Calculated properties

formula; space group; case; theory; result
MnPtF6; #148; [11-20] axis strained uniaxially by +1%; PBEsol+DMFT; "largest long-lived d-shell local moment in the paramagnetic state 4.881 Bohr magnetons; highest instantaneous on-site magnetic moment of the d electrons 4.893 Bohr magnetons"
MoH; #194; -; PBEsol+DMFT; "largest long-lived d-shell local moment in the paramagnetic state 0.068 Bohr magnetons; highest instantaneous on-site magnetic moment of the d electrons 1.760 Bohr magnetons; mass enhancement factor 1.123"
TiGe2C3; #186; -; PBEsol+DMFT; "largest long-lived d-shell local moment in the paramagnetic state 0.000 Bohr magnetons; highest instantaneous on-site magnetic moment of the d electrons 1.453 Bohr magnetons"
SrNiP; #187; -; PBEsol+DMFT; "largest long-lived d-shell local moment in the paramagnetic state 0.118 Bohr magnetons; highest instantaneous on-site magnetic moment of the d electrons 0.959 Bohr magnetons; mass enhancement factor 1.402"